Calculated properties

According to DFT (PBEsol), Pb5Se7 (C2/m) has an enthalpy of formation of -0.3 eV per atom. According to HSE06 hybrid DFT, LaMn2SiN (Cmcm) has a net magnetization of 0.0 μB/atom. At the OFR2 level, Mg2SnHg2S5 (R3m) shows a density of states N(E) averaged over approximately E_F ± 0.2 eV of 0.152 states/eV per atom. At the TASK level, C5H5ClIAs (P21/m) (at 3 GPa) (remark: doubtful) shows an effective mass of electrons of 1.36 mₑ. At the PET-OMat-S (machine-learned potential) level, Cr2P (Pnma) (remark: without LO-TO splitting) shows an ω_max(Γ) of 465 cm^-1. According to B3PW91, ordered Cs1.5Rb0.5Se (P-4m2) has a calculated minimum direct band gap of 3.080 eV. According to r2SCAN meta-GGA, InPbBi (Cm) (remark: without LO-TO splitting) has an ω_max(Γ) of 103 cm^-1. At the r2SCAN meta-GGA level, CsMnCoCl6 (P312) (remark: doubtful: it includes the strain energy of another functional's geometry) shows an enthalpy of formation of -1.3 eV per atom. According to PBEsol+DMFT, MnPd5P (P4/mmm) (using the MnNi5P cell parameters) has a calculated E_gap of 0.0 eV. At the HSE06 hybrid DFT level, LiAgScAlS4 (I-4) shows a V/N of 22 Å³/atom. At the DFT (PBEsol) level, Pd2Co3In3 (P-62m) shows an enthalpy of formation of 0.1 eV per atom. At the HISS+SOC level, orthorhombic BaTiO3 shows a calculated E_gap of 4.6 eV. When BaTiO3 (tetragonal, P4mm) is measured, the band gap is 3.3 eV.